{"formula": "oxygen vacancy with incorporated sulfur near the interface between amorphous HfO2 and the amorphous In2O3 beneath it", "case": "2.4 Å into the amorphous In2O3 from interface 1", "xc": "HISS", "remark": "one site in one model; shallow levels aren't counted; the passivant doesn't stay bonded at the defect; a nearby site is lower; a lower state of another sort isn't counted; includes a wider rearrangement of the stack; a more oxidized form may be more stable; its depth differs with its charge", "stable charge with the Fermi level at the VBM of amorphous In2O3 [e]": 6, "stable charge with the Fermi level at the CBM of amorphous In2O3 [e]": 0.00}